{"formula": "MgTi2O3", "sg": "R-3m", "case": "(01-15) surface", "xc": "r2SCAN", "surface energy γ [J/m²]": 1.5}